DFT results

| Formula | Symmetry | System | Method | Result |
|---|---|---|---|---|
| orthorhombic Cu3In2Ni3Sb2 | Pmm2, #25 | - | DFT (PBE) | N(E) within ~0.2 eV of EF 0.372 states/eV per atom |
| cubic HfMoO6Sr | F-43m, #216 | - | PET-MAD-S 1.6 (machine-learned potential) | Voigt–Reuss–Hill shear modulus 75.32 GPa; VRH Young's modulus 199.3 GPa; C11 418.1 GPa; C12 72.73 GPa; C44 39.90 GPa |
| Hf2SnGeO8 | Immm | at 2.5 GPa | DFT (PBEsol) | softest optical mode frequency at q = 0 (negative if unstable) 37.93 1/cm |
| monoclinic Cd3SeTe2 | Cm, #8 | - | MACE-MPA-0 (machine-learned potential) | V/N 34 A^3/atom |